crystal	symmetry	method	remark	enthalpy of formation [eV atom⁻¹]
AlB3Sb2As2	Cm, #8	LDA	-	0.27
Mn2RhGe	P4/mmm	MS-B86bl	-	-0.32
Mg2SbAs3	C2	r2SCAN	-	-0.38
LiMgCuSn	F-43m, #216	PBEsol	-	-0.25
MgRh2NiC	P4/mmm, #123	rev-vdW-DF2	-	-0.27
BaSiCl6	Fm-3m, #225	rSCAN	doubtful: it includes the strain energy of another functional's geometry	-1.68
W2SiP	P4mm, #99	r2SCAN	-	-0.25
Ba3SrNb2O9	P-3m1, #164	LDA	-	-3.27
Ti3NbMoAl3	P4mm	HSE06	-	-0.25
Mg4PdAg	P4/mmm, #123	HSE06	-	-0.38
Sb3Ga2As5	R3m	optB88-vdW	doubtful: it includes the strain energy of another functional's geometry	0.06
GaAl3As4	Pmm2	HSE06	-	-0.59
PbHfSe3	P-1	AM05	doubtful: it includes the strain energy of another functional's geometry	-0.88
Cu7AgP4	P-43m	HSE06	-	-0.03
Mg5ZnSe2Te4	P3m1, #156	vdW-DF-C09	-	-0.87
Sr9P5N	Cm, #8	HSE06	-	-1.00
ZrTi3B4	Pmm2, #25	r2SCAN	-	-0.82
Ba3Hf2TiP6	C2/m, #12	PBEsol	-	-1.10
Sb6O8S	R-3, #148	SevenNet-0 (machine-learned potential)	-	-1.21
In3Sb2	P-3m1, #164	LDA	-	0.01
YRuZn2	I4/mmm, #139	optB88-vdW	-	-0.32
NaCaP	P4/nmm, #129	r2SCAN	-	-0.86
NbGeAs	I4mm, #107	RPA@r²SCAN	-	-0.39
LaSiAl3	I4mm, #107	OFR2	-	-0.40